Computed values

Crystal; Symmetry; Method; ion-clamped dielectric constant; Ionic permittivity; RI; Birefringence δ; Optical reflectivity at photon energies below Eg; Electronic dipole polarizability [Å³ per formula unit]
potassium tetrachlorocobaltate(II) (K2CoCl4); P21/c; r²SCAN+U+rVV10 and HSE06; 2.54; 2.91; 1.59; 0.006; 0.052; 15.5